First-principles data

PBEsol gives PZT 50/50 (Pmm2) (ε_biax = -1% in the (001) plane) a longest center-to-vertex distance in the Pb coordination polyhedron of 2.875 Å and a relative change in the (001) interplanar spacing of 1.851 %.

PBEsol predicts that BaO9Pb2Zr3 (Amm2) (+3% strain applied along the [100] axis) has a longest center-to-vertex distance in the Pb coordination polyhedron of 2.350 Å and an average Poisson strain of -0.677 %.

PBE gives Pb8SeTe7 (C2/m) (-0.8% strain applied along the [010] axis) a longest center-to-vertex distance in the Pb coordination polyhedron of 3.308 Å and an average Poisson strain of 0.251 %.

PBE gives Ge3PbSi2 (C222) (ε_biax = +3% in the (010) plane) a longest center-to-vertex distance in the Pb coordination polyhedron of 2.730 Å and a relative change in the (010) interplanar spacing of -2.429 %.

PBEsol gives BaO6PbTi2 (Pm) (ε_biax = -0.5% in the (001) plane) a longest center-to-vertex distance in the Pb coordination polyhedron of 2.617 Å and a relative change in the (001) interplanar spacing of 0.344 %.

PBEsol predicts that cotunnite (PbCl2) (Pnma) (+1.2% biaxial strain in the (010) plane) has a longest center-to-vertex distance in the Pb coordination polyhedron of 3.092 Å and a relative change in the (010) interplanar spacing of -1.130 %.

PBEsol predicts that CaO9Pb2Zr3 (Amm2) has a longest center-to-vertex distance in the Pb coordination polyhedron of 2.335 Å.

PBE predicts that O6Pb2ScTa (Amm2) (ε_biax = +1% in the (001) plane) has a longest center-to-vertex distance in the Pb coordination polyhedron of 2.482 Å and a relative change in the (001) interplanar spacing of -0.722 %.

PBE gives Nd4O8PbSr (Amm2) a longest center-to-vertex distance in the Pb coordination polyhedron of 2.394 Å.

r2SCAN gives BaPbO3 (Imma) (-0.5% uniaxial strain along [100]) a longest center-to-vertex distance in the Pb coordination polyhedron of 2.178 Å and an average Poisson strain of 0.128 %.

rev-vdW-DF2 gives PbBr2 (Pnma) (+2% uniaxial strain along [100]) a longest center-to-vertex distance in the Pb coordination polyhedron of 3.063 Å and an average Poisson strain of -0.401 %.

r2SCAN+rVV10 predicts that CdPbS2 (Cm) (under an applied pressure of 1.5 GPa) has a longest center-to-vertex distance in the Pb coordination polyhedron of 2.892 Å and a volume strain ε_V of -3.261 %.

r2SCAN gives Ge2PbSn (Pmn2_1) (ε_biax = -3% in the (001) plane) a longest center-to-vertex distance in the Pb coordination polyhedron of 2.715 Å and a relative change in the (001) interplanar spacing of 2.802 %.

PBEsol predicts that PbSiSn2 (Pmm2) has a longest center-to-vertex distance in the Pb coordination polyhedron of 2.863 Å.

PBEsol gives lead difluoride (P2_12_12_1) a longest center-to-vertex distance in the Pb coordination polyhedron of 2.683 Å.

PBEsol gives O9Pb3Sn2Ti (Pm) (ε_biax = +0.8% in the (001) plane) a longest center-to-vertex distance in the Pb coordination polyhedron of 2.690 Å and a relative change in the (001) interplanar spacing of -0.671 %.

PBEsol predicts that Pb2SnSe3 (Pmmm) has a longest center-to-vertex distance in the Pb coordination polyhedron of 3.231 Å.

r2SCAN predicts that CdPb3S6Sn2 (Cmmm) (ε_biax = -1.5% in the (100) plane) has a longest center-to-vertex distance in the Pb coordination polyhedron of 3.127 Å and a relative change in the (100) interplanar spacing of 0.449 %.

PBE gives PbSnO3 (Amm2) a longest center-to-vertex distance in the Pb coordination polyhedron of 2.656 Å.

PBE gives PbTiO3 (Amm2) (+1.5% biaxial strain in the (001) plane) a longest center-to-vertex distance in the Pb coordination polyhedron of 2.645 Å and a relative change in the (001) interplanar spacing of -0.972 %.

PBEsol predicts that Au2P2Pb (Cmcm) (ε_biax = +0.75% in the (001) plane) has a longest center-to-vertex distance in the Pb coordination polyhedron of 3.272 Å and a relative change in the (001) interplanar spacing of -0.427 %.

PBE predicts that NbO6Pb2Sc (Amm2) has a longest center-to-vertex distance in the Pb coordination polyhedron of 2.468 Å.

r2SCAN predicts that O9Pb3Ti2Zr (Cmmm) (under an applied pressure of 1.5 GPa) has a longest center-to-vertex distance in the Pb coordination polyhedron of 3.020 Å and a volume strain ε_V of -0.860 %.

PBEsol predicts that O6PbSrTi2 (Amm2) (ε_biax = -2% in the (001) plane) has a longest center-to-vertex distance in the Pb coordination polyhedron of 2.463 Å and a relative change in the (001) interplanar spacing of 6.325 %.

PBE gives Ge2MgN4Pb (Cm) (under an applied pressure of 5 GPa) a longest center-to-vertex distance in the Pb coordination polyhedron of 2.388 Å and a volume strain ε_V of -5.045 %.

PBE predicts that O4PbRu (Cmmm) (under an applied pressure of 8 GPa) has a longest center-to-vertex distance in the Pb coordination polyhedron of 2.192 Å and a volume strain ε_V of -5.287 %.

PBEsol gives Mg2Pb3S4Se (Imm2) a longest center-to-vertex distance in the Pb coordination polyhedron of 3.158 Å.

PBE gives O13Pb4Sb2Ti2 (Imm2) (ε_biax = +1.5% in the (100) plane) a longest center-to-vertex distance in the Pb coordination polyhedron of 3.050 Å and a relative change in the (100) interplanar spacing of -0.931 %.

LDA gives Br6CdCs2Pb (Pmm2) (-1.2% strain applied along the [010] axis) a longest center-to-vertex distance in the Pb coordination polyhedron of 2.901 Å and an average Poisson strain of 0.537 %.

PBE gives Pb5SnS4Se2 (C2/m) (+1.5% uniaxial strain along [010]) a longest center-to-vertex distance in the Pb coordination polyhedron of 3.084 Å and an average Poisson strain of -0.451 %.

PBEsol gives F3P3Pb2Ti2 (Pmmm) (ε_biax = -3% in the (001) plane) a longest center-to-vertex distance in the Pb coordination polyhedron of 3.078 Å and a relative change in the (001) interplanar spacing of 2.156 %.

r2SCAN gives C2Ge2PbSi3 (Cmm2) (-2% strain applied along the [001] axis) a longest center-to-vertex distance in the Pb coordination polyhedron of 2.671 Å and an average Poisson strain of 0.568 %.